First-principles data

Al(Me-amd)Cl₂ adsorbed on Al/Ni-terminated NiAl(110), Me-amd: N,N'-dimethylacetamidinate / rev-vdW-DF2 / shortest bond from adsorbate Al to surface Ni 2.32 Å / shortest bond from adsorbate Al to surface Al 3.06 Å / shortest bond from adsorbate N to surface Al 1.99 Å / shortest bond from adsorbate Cl to surface Al 2.74 Å / longest C-N bond length within the adsorbate 1.47 Å / C-C bond length within the adsorbate 1.50 Å